First-principles data

rutile titanium(IV) oxide [P42/mnm]; GW (G₀W₀@PBE); calculated E_g (direct) 3.183 eV [measured: smallest direct gap 3.2 eV (rutile)]
orthorhombic Pb7SnS4Se4 [Cmmm], biaxially strained by -0.5% in the (100) plane; PBE; volume per atom 28 A^3/atom
V2SSe3 [P3m1]; LDA; DOS near E_F (about ±0.2 eV) 1.003 states/eV per atom; spin polarisation in the vicinity of the Fermi level -7.32 %; maximum spin magnetic moment on a single atom 0.217 μ_B
orthorhombic HfSnO4 [Cmmm], biaxially strained by +0.5% in the (001) plane; PBE; volume per atom 13 A^3/atom